Computed values

| crystal | system | method | remark | result |
|---|---|---|---|---|
| adsorbate-free monoclinic ZrO2(-111) surface | ordered monolayer of the carboxylic acid C12H22O2 (R-COOH → RCOO* + H*, R = undec-10-enyl, H* on a surface anion), 2.25 molecules per square nanometre, with 1 in the computational cell | r2SCAN+rVV10 on rev-vdW-DF2 geometries | this kind of calculation missed its lab check; such changes were mostly too negative | coating-induced work function change Δφ from the vacuum level shift under flat-band conditions -1.13 eV |
| unmodified platinum (111) | ordered monolayer of the amine C10H6F17N (R-NH2 → RNH2*, R = 1H,1H,2H,2H-perfluorodecyl), 2.5 molecules per square nanometre, with 1 in the computational cell | r2SCAN+rVV10 on rev-vdW-DF2 geometries | this kind of calculation missed its lab check; such changes were mostly too negative | change in work function after coating (Δφ) -1.44 eV |
| pristine (10-10) face of AlN | ordered monolayer of the carboxylic acid C13H26O2 (R-COOH → RCOO* + H*, R = dodecyl, H* on a surface anion), 2.59 molecules per square nanometre, with 2 in the computational cell | BEEF-vdW on rev-vdW-DF2 geometries | this kind of calculation missed its lab check; such changes were mostly too negative | coating-induced work function change Δφ from the vacuum level shift under flat-band conditions -1.41 eV |
| unmodified aluminum (111) | ordered monolayer of the alcohol C4H10O (R-OH → RO* + ½ H2, R = butyl), 4.84 molecules per square nanometre, with 1 in the computational cell | BEEF-vdW on rev-vdW-DF2 geometries | this kind of calculation missed its lab check; such changes were mostly too negative; a thicker slab binds a little more weakly | change in work function after coating (Δφ) -1.60 eV |